Crystal & Case & Theory & Remark & Bond length Mo-H [Å] & Shortest bond length Mo-Mo [Å] & Longest bond length Mo-Mo [Å] & Bond length Mo-C (to the adsorbate) [Å] & Bond length Mo-Ga (to the adsorbate) [Å] \\
\hline
bare Mo(110) & surface Mo atom (bonded to H and 10 Mo, and to C and Ga of the adsorbate; 0.2 Å above the adsorbate-free surface's top heavy atom) beside reacted GaEt3 (split into C4H10Ga (on Mo) and C2H5 (on Mo)), coverage 0.89 per nm² & r2SCAN+rVV10 & other products may be lower & 2.04 & 2.75 & 3.25 & 2.34 & 2.74 \\